Task: estimate the r2SCAN+rVV10 result for glassy Al0.53B0.39Li0.08Ox (remark: a learned potential made the glass).
Answer: density 2.612 g/cm³, Young's modulus 93.707 GPa, mean coordination of the cations 3.944, mean bond length 1.691 Å and formation energy -2.902 eV/atom